First-principles data

| Compound | Space group | Case | Theory | Remark | Result |
|---|---|---|---|---|---|
| Pd<sub>13</sub>Rh<sub>2</sub> | P-1, triclinic | Au<sub>Rh</sub>, 1 in 4 | OFR2 | - | density of states within about 0.4 eV of the Fermi level 1.665 states/eV per atom |
| quaternary Heusler SnCoFeTi | - | neutral Sn<sub>Co</sub>, 32-atom cell | AM05 | - | density of states within about 0.4 eV of the Fermi level 0.644 states/eV per atom; spin polarisation near the Fermi level 33.87 %; net spin moment of the cell 9 μB; largest spin moment on one atom 1.080 μB |
| ordered Sr<sub>0.5</sub>Ca<sub>0.5</sub>F | R-3m, rhombohedral | O<sub>F</sub>, 12.5% O | HISS | doubtful: the average over energy may be far from the value at the Fermi level itself, and can even change the other way | density of states within about 0.4 eV of the Fermi level 0.210 states/eV per atom |
| CrAl3 | I4/mmm | Mn substituting for Cr, 1 in 8 | r²SCAN+rVV10 | - | density of states within about 0.4 eV of the Fermi level 0.256 states/eV per atom; net spin moment of the cell 0.005 μB; largest spin moment on one atom 3.118 μB |
| ZnY<sub>4</sub>N<sub>3</sub> | P6<sub>3</sub>/mmc, hexagonal | - | r²SCAN+rVV10 | - | density of states within about 0.4 eV of the Fermi level 0.393 states/eV per atom |
| enargite-type Cu<sub>3</sub>SbS<sub>4</sub> | - | - | DFT-HSE06 | - | density of states within about 0.4 eV of the Fermi level 0.024 states/eV per atom |
| D024 Pd<sub>3</sub>Ti | P6<sub>3</sub>/mmc, hexagonal | Mo<sub>Ti</sub> (site 2 of 2), 1 in 12 | r²SCAN+rVV10 | - | density of states within about 0.4 eV of the Fermi level 0.576 states/eV per atom |
| Cu<sub>5</sub>Sc | P6/mmm, hexagonal | Ag<sub>Cu</sub> (6-fold site), 1 in 30 | optB88-vdW | - | density of states within about 0.4 eV of the Fermi level 0.596 states/eV per atom |
| ordered Hf<sub>0.625</sub>Zr<sub>0.375</sub>C | P3m1, trigonal | neutral V<sub>Zr</sub> (site 2 of 3), 48-atom cell | rev-vdW-DF2 | - | density of states within about 0.4 eV of the Fermi level 0.265 states/eV per atom |
| TiNbGe | I4/mmm | - | r²SCAN+SOC | - | density of states within about 0.4 eV of the Fermi level 0.575 states/eV per atom |
| Sc7As2Te2 | Imm2 | neutral Sc vacancy (5-fold site), 33-atom cell | r²SCAN+SOC | doubtful: the average over energy may be far from the value at the Fermi level itself, and can even change the other way | density of states within about 0.4 eV of the Fermi level 0.870 states/eV per atom |
| PtHf<sub>3</sub>S<sub>4</sub>Te<sub>4</sub> | P2/m, monoclinic | - | rVV10 | - | density of states within about 0.4 eV of the Fermi level 0.319 states/eV per atom |
| NbNi2Al | P63/mmc | Zn substituting for Al, 1 in 8 | HSEsol | doubtful: the average over energy may be far from the value at the Fermi level itself, and can even change the other way | density of states within about 0.4 eV of the Fermi level 0.335 states/eV per atom |
| Ca2IrAgC | P4/mmm | Pb substituting for Ag, 1 in 6 | r²SCAN+SOC | - | density of states within about 0.4 eV of the Fermi level 0.352 states/eV per atom |
| Fe<sub>3</sub>Zr<sub>2</sub>Ge | P6<sub>3</sub>/mmc, hexagonal | Al<sub>Ge</sub>, 1 in 6 | DFT-HSE06 | doubtful: the cells may be in different spin or electronic states, so their differences needn't come from the stated change | density of states within about 0.4 eV of the Fermi level 0.466 states/eV per atom; spin polarisation near the Fermi level -21.37 %; net spin moment of the cell 36.22 μB; largest spin moment on one atom 3.044 μB |
| Al<sub>4</sub>NiPtIr<sub>2</sub> | P4mm, tetragonal | neutral Ni<sub>Ir</sub> (8-fold site), 32-atom cell | DFT-HSE06 | - | density of states within about 0.4 eV of the Fermi level 0.217 states/eV per atom |
| Ni<sub>3</sub>Ti<sub>4</sub> | R-3, rhombohedral | W<sub>Ti</sub> (site 1 of 3), 1 in 16 | MGGAC | - | density of states within about 0.4 eV of the Fermi level 1.163 states/eV per atom |
| Ir<sub>4</sub>MgSr<sub>2</sub>Ge<sub>3</sub> | P-4m2, tetragonal | neutral H<sub>i</sub>, 30-atom cell | HSE12s | - | density of states within about 0.4 eV of the Fermi level 0.297 states/eV per atom |
| VAgGa | P4/nmm | Cr substituting for V, 1 in 8 | DFT-HSE06 | - | density of states within about 0.4 eV of the Fermi level 0.327 states/eV per atom |
| CuAg<sub>2</sub> | P3m1, trigonal | Zn<sub>Ag</sub> (site 3 of 6), 1 in 24 | DFT-PBEsol | - | density of states within about 0.4 eV of the Fermi level 0.270 states/eV per atom |
| CoZrMg | Cmcm, orthorhombic | neutral Mg<sub>Co</sub>, 36-atom cell | DFT-HSE06 | - | density of states within about 0.4 eV of the Fermi level 0.477 states/eV per atom |
| Bi<sub>2</sub>AuCa | P4/nmm, tetragonal | - | DFT-r2SCAN | - | density of states within about 0.4 eV of the Fermi level 0.518 states/eV per atom |
| GaRuSc | P-62m, hexagonal | neutral Ga<sub>Sc</sub>, 27-atom cell | DFT-HSE06 | - | density of states within about 0.4 eV of the Fermi level 0.362 states/eV per atom |
| Zr<sub>3</sub>Hf<sub>3</sub>CN<sub>3</sub> | P1, triclinic | neutral Hf<sub>Zr</sub> (next to 2 C and 4 N), 30-atom cell | HSE12s | - | density of states within about 0.4 eV of the Fermi level 0.423 states/eV per atom |